clean (10$\bar{1}$0)-oriented slab of wurtzite ZnO, ligand transfer O* + TiF4 → O-TiF3* + F*, which hands F to a top Zn atom (originally bonded to 3 O), 1.34 nm² cell by ωB97M-V//r²SCAN+rVV10 (remark: not checked against measurements; a higher saddle may lie on the way; the ligand ends on another atom; the saddle may be that of another motion) → ΔE‡ relative to the adsorbed state 0.91 eV, transition-state energy relative to the separated reactants -1.55 eV, energy barrier for the back reaction 0.95 eV
vacancy–substitutional complex V_S–Ru_W in a freestanding 2H-WS$_{2}$ sheet by r²SCAN+rVV10 (remark: not checked against measurements) → formation energy when neutral (from hcp Ru, bcc W and α-S) 4.33 eV
decomposition of surface-bound SiCl$_{2}$N(CH$_{3}$)$_{2}$ to surface-bound N(CH$_{3}$)$_{2}$ and SiCl$_{2}$ on silicon-terminated NiSi$_{2}$(111) by harmonic transition-state theory on optB88-vdW//rev-vdW-DF2 (remark: the same calculation in rev-vdW-DF2 missed its lab check on barriers) → base-10 logarithm of the forward reaction rate constant in s⁻¹ at 200 °C 6.0, base-10 logarithm of the forward reaction rate constant in s⁻¹ at 300 °C 7.0, base-10 logarithm of the forward reaction rate constant in s⁻¹ at 400 °C 7.6, log10 of the site-normalized backward rate constant in s⁻¹ at unit coverages, 300 °C 7.9
fluorinated rutile SnO2(110), with 9.3 F per nm², reaction SnCl3* + F* + SiCl4(g) → SnCl4* + SiFCl3(g) at a top Sn atom (originally bonded to 5 O and 1 F), 1.29 nm² cell by HSE06-D3(BJ)//r²SCAN+rVV10 (remark: not checked against measurements; a state may be metastable; sensitive to the slab's thickness; the last uptake includes an O atom's return to its site) → energy change on ligand uptake 0.12 eV
CCN(a) → CN(a) + C(a) on the iridium (211) surface by harmonic transition-state theory on rev-vdW-DF2 (remark: this method missed its lab check on barriers) → base-10 logarithm of the forward reaction rate constant in s⁻¹ at 200 °C 3.3, base-10 logarithm of the forward reaction rate constant in s⁻¹ at 300 °C 5.0, base-10 logarithm of the forward reaction rate constant in s⁻¹ at 400 °C 6.2, log10 of the site-normalized backward rate constant in s⁻¹ at unit coverages, 300 °C -0.2
polar Pca2₁ phase of Hf$_{0.5}$Zr$_{0.5}$O$_{2}$ with 3.12 cat.% Ba and compensating vacancies on 1.56% of O sites, stress-free, one quasi-random Zr16Hf15BaO63 cell, uniform polarization reversal through the tetragonal structure by r²SCAN+rVV10 → V‡ per cation site 34.03 Å3, computed energy band gap (at the transition state) 4.2 eV
gaseous Ni(dmap)⁻, triplet, anion of: (1-dimethylamino-2-propoxo)nickel by r²SCAN-D4//ωB97X-D3(BJ) (remark: the singlet is spin-contaminated, so the true gap is probably about twice this; a ground state's spin is unsure) → singlet energy relative to the triplet (without ZPE) 0.31 eV
elementary step acacH* → acac* + H* on the (111) surface of copper, Hacac: acetylacetone (enol), acac: acetylacetonate by rev-vdW-DF2 (remark: this method missed its lab check) → forward activation barrier from the adsorbed reactant 1.03 eV, energy of the activated complex relative to the reactant in the gas phase 0.45 eV